Computed values

With HSE06 ΔSCF on r2SCAN geometries, we obtain for amorphous gallium zinc oxide with an atomic Ga:Zn ratio of 1:1 (quenched sample no. 5, free of defects) (remark: such values missed their lab check; a learned potential made the glass) a change in the mean binding-energy difference O 1s less Ga 2p (relative to crystalline β-Ga2O3) of -0.14 eV and a change in the mean binding-energy difference O 1s less Zn 2p (relative to crystalline ZnO) of -0.13 eV.